PBEsol gives MnFe2Co2 in Imm2 (-3% strain along [100], no Poisson relaxation) (remark: doubtful) an avg. NN distance rNN of 2.361 Å, a shortest bond length from Co to its first coordination sphere of 2.361 Å and a maximum first-shell bond length around cobalt of 2.442 Å. PBEsol gives LiMgN (lithium magnesium nitride) in Pnma (-4.5% (100) biaxial strain, out-of-plane dimension fixed) an avg. NN distance rNN of 2.024 Å, a shortest bond length from Mg to its first coordination sphere of 2.051 Å and a maximum first-shell bond length around magnesium of 2.131 Å. PBE predicts that Cu2CoAl in P-3m1 (+1.5% strain along [0001], no Poisson relaxation) has an avg. NN distance rNN of 2.598 Å, a shortest bond length from Co to its first coordination sphere of 2.587 Å and a maximum first-shell bond length around cobalt of 2.630 Å. r2SCAN gives Cu2S in Pn-3m (+3% biaxial strain in the (001) plane, other dimensions held) an avg. NN distance rNN of 2.168 Å, a shortest bond length from S to its first coordination sphere of 2.168 Å and a maximum first-shell bond length around sulfur of 2.168 Å. r2SCAN predicts that Al3NSb2 in P3m1 (on the lattice of Al3NAs2) has an avg. NN distance rNN of 2.172 Å and a mean Sb-site bond distance (CN = 4) of 2.446 Å. PBE predicts that MgCu2 in I4/mmm (+3% strain along [100], no Poisson relaxation) has an avg. NN distance rNN of 2.620 Å and a shortest bond length from Cu to its first coordination sphere of 2.550 Å. PBEsol gives a sheet of WSeTe an avg. NN distance rNN of 2.584 Å, a thickness t measured between outermost atomic centres of 3.769 Å, an a-axis length of 3.380 Å, a length of lattice vector b of 5.829 Å and a mean W-site bond distance (CN = 6) of 2.618 Å. PBE predicts that ordered NiTe0.5Se0.5 in P-6m2 (at the lattice parameters of Cu2TeSe) has an avg. NN distance rNN of 2.668 Å and a mean Ni-site bond distance (CN = 8) of 2.694 Å. PBEsol gives ordered AlAs0.5Sb0.5 in Pmn21 (at the lattice parameters of Ga2AsSb) an avg. NN distance rNN of 2.497 Å and a mean Al-site bond distance (CN = 4) of 2.554 Å. PBEsol gives ordered Ga0.25Al0.75Se in I-42m (at the lattice parameters of GaAl3Te4) an avg. NN distance rNN of 2.659 Å and a mean Se-site bond distance (CN = 2) of 2.461 Å. r2SCAN predicts that MoP2 (molybdenum diphosphide) in Cmc21 (shear strain of +3% between the [100] and [010] directions) has an avg. NN distance rNN of 2.256 Å, a shortest bond length from Mo to its first coordination sphere of 2.460 Å and a maximum first-shell bond length around molybdenum of 2.514 Å. PBE predicts that Ti3V3GeSi2 in P-62m (on the lattice of Ti3Co3GeSi2) has an avg. NN distance rNN of 2.425 Å and a mean V-site bond distance (CN = 12) of 2.645 Å.